First-principles data

| crystal | case | method | remark | result |
|---|---|---|---|---|
| amorphous HfO2 with 6.7 OH per 100 Å² of surface | H2O adsorbed on a full inhibitor layer of butyltrihydroxysilane (bound by Si(nBu)(OH)3 + OH* → SiC4H11O3* + H2O; 4.2 per nm²), 1.19 nm² cell, gas at 10 Pa | transition-state theory on optB88-vdW//r2SCAN+rVV10 | r2SCAN+rVV10 missed its lab check on layers' densities and losses; one patch of a glass that a learned potential made; the reference surface relaxed to a lower form | log10 of the equilibrium fractional coverage by the intact molecule at 250 °C, ignoring reactions -4.1 |
| clean TiN(100) surface | MoO2Cl2 adsorbed on a full inhibitor layer of methanethiol (bound by MeSH → CH3S* + ½ H2; 6.2 per nm²), 1.78 nm² cell, gas at 10 Pa | transition-state theory on rev-vdW-DF2//r2SCAN+rVV10 | not checked against measurements; it binds more strongly between the inhibitors; its electronic state is in doubt; rates may be too high at low temperature; with estimated vibrations | log10 of the equilibrium fractional coverage by the intact molecule at 400 °C, ignoring reactions -9.8 |
| amorphous SiO2 with 4.1 OH per 100 Å² of surface | tricarbonyl(trimethylenemethane)ruthenium adsorbed on a full inhibitor layer of phenylphosphonic acid (bound by PhPO3H2 + OH* → PC6H6O3* + H2O; 3.4 per nm²), 1.45 nm² cell, gas at 10 Pa | transition-state theory on ωB97M-V//r2SCAN+rVV10 | not checked against measurements; one patch of a glass that a learned potential made; the slab has a lower form; with estimated vibrations | log10 of the equilibrium fractional coverage by the intact molecule at 250 °C, ignoring reactions -8.1 |
| bare W(110) | MoCl5 adsorbed on a full inhibitor layer of pinacolborane (bound by HBpin → BC6H12O2* + ½ H2; 2.7 per nm²), 1.48 nm² cell, gas at 10 Pa | transition-state theory on r2SCAN+rVV10 | not checked against measurements; each molecule is taken to wait as the bound ion; it binds more strongly between the inhibitors; the adsorbed precursor is ionized, so this holds only at about one per cell; with estimated vibrations | log10 of the equilibrium fractional coverage by the intact molecule at 400 °C, ignoring reactions 0.0 |